Compound; Case; Functional; Remark; Result
argon solute at the Σ5 (210)[001] coincidence-site-lattice symmetric tilt boundary in bcc molybdenum; Γ = 1/0.89 atoms/nm²; DFT-r2SCAN; not checked against measurements; energy change on moving the solute from a substitutional site in bulk Mo to the free-surface site where cleavage leaves it -8.66 eV
Ge at the coincidence boundary between Mo (110) and TiN (001); area per solute 0.84 nm², supercell with 12:10 surface cells, rotation angle 26.2°, in-plane strains in TiN of -1.9% and -4.1%; DFT-r2SCAN; "not checked against measurements; an idealized interface, with no sites tried inside the TiN; the fracture surfaces are metastable"; E_seg^FS, solute from a bulk substitutional site in Mo to the Mo fracture surface (negative = binding) -3.00 eV